At the LDA+U level, NiC2N2SeS (space group Cm) (120° spin-spiral state) (remark: doubtful) shows a relative energy E_rel (ferromagnetic start = 0) of 4.703 meV per Ni atom.